Computed values

- WAs [No. 186]: DFT-PBE cell length a 3.023 Å, c-axis length 8.856 Å, ρ 12.26 g/cm3, nearest-neighbor distance averaged over all atoms 2.557 Å, average distance between W and its 4 nearest neighbours 2.557 Å
- HfSeTe, sheet, two layers, turned 180°, Te over Hf: PBE+D3(BJ) cell length a 3.808 Å, nearest-neighbor distance averaged over all atoms 2.736 Å, vertical distance between the top and bottom atoms 9.888 Å, vertical separation of the two layer centers 6.518 Å
- MoNbSe<sub>4</sub> [No. 187]: PBE+D3(BJ) cell length a 3.349 Å, c-axis length 12.59 Å, ρ 6.852 g/cm3, nearest-neighbor distance averaged over all atoms 2.561 Å, average distance between Se and its 3 nearest neighbours 2.561 Å
- NbS<sub>2</sub> (niobium disulfide), nanosheet, two layers, turned 180°, S over S: PBE+D3(BJ) cell length a 3.306 Å, nearest-neighbor distance averaged over all atoms 2.467 Å, vertical distance between the top and bottom atoms 9.530 Å, vertical separation of the two layer centers 6.391 Å